DFT results

BaSrO2 [P4/mmm]; r2SCAN; electron effective mass: 0.50 m_0
HfZrS4 [C2/m], sheet, 2 layers; PBE+D3(BJ) (remark: doubtful); electron effective mass: 0.47 m_0
monoclinic Mg5PbSSe4Te [No. 8]; PBEsol; electron effective mass: 0.44 m_0
monoclinic GeN8Si4Zr [No. 6]; PBEsol; electron effective mass: 0.73 m_0
triclinic MnS2 [No. 2]; r2SCAN (remark: doubtful); electron effective mass: 4.45 m_0
hexagonal MoSSe [No. 186], 2D sheet, 2L; LDA (remark: doubtful); electron effective mass: 0.54 m_0
tetragonal Hg2MgTe3 [No. 119]; r2SCAN+rVV10; electron effective mass: 0.05 m_0
AgCuBr2 [R3m]; PBE; electron effective mass: 0.14 m_0